r²SCAN+U gives NiCr₃P₆Te₂O₂₄ (#1) an other spins edge below the valence band top of 0.42 eV and an other spins edge above the conduction band bottom of 0.28 eV.